Compound & Space group & Method & Result \\
\hline
CuY$_2$Si$_3$ & #191 & DFT (r2SCAN) & reflectance dip wavelength 410 nm; minimum reflectance of the dip 41 % \\
Ba2MgRuO6 & Fm-3m & DFT (r2SCAN) & avg. Bader charge (Ba) 1.59 e; avg. Bader charge (Mg) 1.77 e; avg. Bader charge (Ru) 2.22 e; avg. Bader charge (O) -1.20 e \\
TiTa2Se6 & C2/m & r2SCAN+rVV10 & unscreened Drude plasma frequency ħω_p 3.80 eV; lowest unscreened intraband plasma energy over electric-field directions 1.17 eV; lowest plasmon energy 20.23 eV; α$_s$ (opaque sample) 57 %; T$_{vis}$ of a 10 nm film 66 %; spectral width of the hyperbolic regime 0.37 eV \\
Pb$_3$GeSe$_4$ & #160 & r2SCAN+rVV10 & CBM effective mass 0.17 m_0 \\
GaTi$_4$N$_2$ & #63 & DFT (r2SCAN) & absolute value of eQV_zz/h at the nitrogen nucleus 0.416 MHz; highest zero-field quadrupole resonance frequency of the N nuclei 0.370 MHz \\
Pd$_3$NiTe$_8$ & #12 & r2SCAN+rVV10 & C$_{abs}$/V of a small sphere in water (400–700 nm) 16 μm²/μm³; C$_{abs}$/V of a small sphere in water (700–1350 nm) 3.1 μm²/μm³ \\
PtY$_2$Ge & #11 & DFT (r2SCAN) & ⟨V$_{Bader}$⟩(Y) 15.8 Å^3; ⟨V$_{Bader}$⟩(Pt) 30.8 Å^3; ⟨V$_{Bader}$⟩(Ge) 28.9 Å^3 \\
SnNiTe$_4$ & #10 & r2SCAN+rVV10 & Ni–Te nearest-neighbor distance 2.55 Å; Sn–Te nearest-neighbor distance 2.94 Å \\
SnK$_2$Si$_3$O$_9$ & #146 & DFT (r2SCAN) & K 3p orbital occupancy per atom 6.0; mean energy of the filled potassium 3p states measured from the valence band edge -11.06 eV; Sn 5s orbital occupancy per atom 0.6; mean energy of the filled tin 5s states measured from the valence band edge -6.59 eV; Sn 5p orbital occupancy per atom 0.9; mean energy of the filled tin 5p states measured from the valence band edge -4.01 eV \\
Ga$_2$SiTe & #122 & hybrid DFT (HSE06) & calculated minimum direct band gap 1.55 eV; calculated band gap with SOC 1.26 eV; calculated minimum vertical band gap in the presence of SOC 1.39 eV \\
GaIr$_2$Co$_2$Mn$_2$Si & #115 & DFT (r2SCAN) & saturation magnetisation μ_0M_s 1.06 T; spin polarisation P(E$_F$) 69 % \\
NpTlBr$_5$ & #15 & r2SCAN+rVV10 & absolute local spin moment on Np including SOC 2.80 μB \\
MoWB$_2$ & #119 & DFT (r2SCAN) & C$_{abs}$/V of a small sphere in water (400–700 nm) 13 μm²/μm³; C$_{abs}$/V of a small sphere in water (700–1350 nm) 3.7 μm²/μm³ \\
NpTlRb$_2$Br$_6$ & #14 & r2SCAN+rVV10 & V/N 37.7 Å³ per atom \\
RhNiMo & #44 & DFT (r2SCAN) & elastic stiffness C11 466 GPa; elastic stiffness C12 220 GPa; elastic stiffness C13 120 GPa; elastic stiffness C22 363 GPa; elastic stiffness C23 234 GPa; elastic stiffness C33 481 GPa \\
PdIrY$_2$Si$_4$ & #38 & DFT (r2SCAN) & shear elastic modulus 50.7 GPa; modulus of elasticity in tension 135 GPa; transverse contraction ratio 0.33; mass per unit volume 6.81 g/cm3; bulk modulus 131 GPa; elastic anisotropy (universal index) 0.19 \\